Computed values

compound & symmetry & system & functional & remark & result \\
\hline
(0001) KLa$_2$H$_2$S$_2$ surface & R-3m, #166 & - & r2SCAN meta-GGA & - & specific surface energy 0.53 J m-2 \\
Mg2(terephthalate)(terephthalate)(tetrazine) & - & - & the DFT code (rVV10) & - & CF$_4$ binding energy 25.0 kJ mol⁻¹; CHF$_3$ binding energy 42.0 kJ mol⁻¹; largest included sphere diameter 9.62 Å; largest free sphere diameter 7.3 Å \\
ZrVGe & I4/mmm, #139 & - & r2SCAN meta-GGA & - & volume 17.1 Å³/atom \\
Pt/CdS stack on (110) germanium (CdS thickness: 3 atomic layers) & - & - & LDA & - & electron barrier height 0.655 eV; log₁₀(midgap DOS) 13.11 per eV and cm²; separation work 1.29 J m-2 \\
DyMgPd & P-62m, #189 & - & r2SCAN meta-GGA & - & volumetric mass density 7.59 g/cm³; signed distance to the hull of all other phases (positive above) -14 meV/atom; DOS at the Fermi level 0.76 per eV per atom \\
10^20.4 cm⁻³ Ga-doped silicon grown at a temperature of 1200 °C & - & - & HSE (25% exact exchange in Si, 33% in Ge) defect energies with mass action & in holes, at the solubility limit & log10 of the doping limit per cubic centimeter 20.06 \\
Lu$_2$NiPdAl$_4$ & Amm2, #38 & no spin & r2SCAN meta-GGA & - & volumetric mass density 7.39 g/cm³; E$_{coh}$ 4.72 eV per atom; DOS at the Fermi level 0.381 per eV per atom \\
WO3 & P21/c & (102) surface, against: Si & band alignment (HSE06, as a correction to r2SCAN+rVV10) & - & HSE06 conduction band offset relative to silicon -2.36 eV; HSE06 hole injection barrier from silicon 4.47 eV; minimum band offset relative to silicon (HSE06) -2.36 eV \\
Rb$_2$NaPdF$_5$ & I4mm, #107 & - & r2SCAN meta-GGA & - & net magnetization 0.00 μ_B/atom \\
CsPd$_5$Pb$_3$ & P4/mmm, #123 & - & r2SCAN meta-GGA & - & volumetric mass density 9.79 g/cm³; signed distance to the hull of all other phases (positive above) 15 meV/atom; E$_{coh}$ 3.61 eV per atom; DOS at the Fermi level 0.20 per eV per atom \\
MoC on 2.2 nm HfO2 and 1 nm SiO2, cap plane with 2 Sc, contact plane with 3 Ta and 1 Ti & - & - & Tsu-Esaki tunnelling with the PBEsol/HSE06 barrier and PBEsol band mass & - & log10 of the gate leakage current density -5.14 A/cm² \\
(101) LaNiSn surface & Pnma, #62 & no spin & r2SCAN meta-GGA & - & specific surface energy 0.82 J m-2 \\
CoAl$_3$O$_6$ & Pc, #7 & - & r2SCAN meta-GGA & - & net magnetization 0.00 μ_B/atom \\
CdS on GaIn3As4 at +0% strain, cation first & - & - & HSE06 with PBE spin-orbit shift and PBE potential alignment & positive if it keeps its carrier in the second material & VBO 1.49 eV; conduction band offset (CBO) 0.0707 eV \\
Sr$_3$Cu$_2$As$_2$F$_2$ & R-3m, #166 & - & r2SCAN meta-GGA & - & net magnetization 0.00 μ_B/atom \\
K$_3$BS$_3$ & P2$_1$/c, #14 & - & r2SCAN+rVV10 & - & volumetric mass density 2.10 g/cm³; signed distance to the hull of all other phases (positive above) -112 meV/atom; E$_{coh}$ 3.85 eV per atom \\